Calculated properties

r2SCAN+rVV10 gives CuTe (cupric telluride) in P4/nmm, #129 a magnetic moment per atom of 0.0 μB/atom. r2SCAN+D4 predicts that PtGe2Te2I2Cl2 in P-3m1 has a magnetic moment per atom of 0.0 μB/atom. hybrid DFT (HSE06) gives K<sub>3</sub>S<sub>3</sub>Si in C2/m, #12 a magnetic moment per atom of 0.0 μB/atom. DFT (r2SCAN) gives AlMg<sub>2</sub> in Fddd, #70 a magnetic moment per atom of 0.0 μB/atom. DFT (r2SCAN) gives NiOsSb<sub>4</sub> in P2<sub>1</sub>/c, #14 a magnetic moment per atom of 0.0 μB/atom. r2SCAN+rVV10 predicts that Bi<sub>2</sub>La<sub>3</sub>Se in P-3m1, #164 has a magnetic moment per atom of 0.0 μB/atom. DFT (r2SCAN) predicts that Ti2Os3Si in Cmcm has a magnetic moment per atom of 0.0 μB/atom. r2SCAN+rVV10 gives BiIn<sub>8</sub> in P-31m, #162 a magnetic moment per atom of 0.0 μB/atom. DFT (r2SCAN) gives InN (indium mononitride) in Pnnm, #58 a magnetic moment per atom of 0.0 μB/atom. DFT (r2SCAN) predicts that AlN<sub>6</sub>TaTi<sub>2</sub>Zr<sub>2</sub> in C2/m, #12 has a magnetic moment per atom of 0.0 μB/atom. r2SCAN+rVV10 predicts that AlBa<sub>2</sub>Se<sub>3</sub> in C2/m, #12 has a magnetic moment per atom of 0.0 μB/atom. r2SCAN+rVV10 gives NiS<sub>6</sub>Ta<sub>2</sub> in P-31m, #162 a magnetic moment per atom of 0.0 μB/atom. r2SCAN+rVV10 gives sodalite-type C4A3 a magnetic moment per atom of 0.0 μB/atom. DFT (r2SCAN) gives Al<sub>22</sub>O<sub>40</sub>Zn<sub>7</sub> in P1, #1 a magnetic moment per atom of 0.0 μB/atom. r2SCANh gives La7Cu8RhO16 in P2/m a magnetic moment per atom of 0.0 μB/atom. r2SCAN+rVV10 gives Ba<sub>11</sub>Sb<sub>4</sub>Te<sub>5</sub> in Cc, #9 a magnetic moment per atom of 0.0 μB/atom.